bare Si(100) in the p(2×2) buckled-dimer reconstruction relative to OH-terminated amorphous Al$_2$O$_3$ (7.2 groups/nm²), initial uptake of SiCl4 with no inhibitor, P$_{prec}$ = 10 Pa / transition-state theory on optB88-vdW//r2SCAN+rVV10 (no better than guessing on published processes) (remark: r2SCAN+rVV10 missed its lab check on sticking probabilities; first steps on ideal surfaces, not a film's selectivity; one patch of a glass that a learned potential made; the slab has a lower form; this approach missed its lab check on selectivity; uptake on Al2O3 may be too high; uptake on bare Si may be too low) / log10 R$_{uptake}$(bare Si) − log10 R$_{uptake}$(Al$_2$O$_3$) at 400 °C -2.0 / log10 R$_{uptake}$(bare Si) − log10 R$_{uptake}$(Al$_2$O$_3$) at 500 °C -1.8 / log10 R$_{uptake}$(bare Si) − log10 R$_{uptake}$(Al$_2$O$_3$) at 600 °C -2.3